loss of one Br ligand from Al(CH3CH(CH2)CH3)Br2* to form Al(CH3CH(CH2)CH3)Br* and Br* on Al3Ta(110) with Al termination / rev-vdW-DF2 / d(Al–Br) at the transition state for the bond being cleaved: 3.38 Å / ν_imag of the transition state (magnitude, slab frozen): 33 cm-1 / q_Bader(ads) at the TS: -1.05 e / ZPE difference between transition state and initial state: 0.00 eV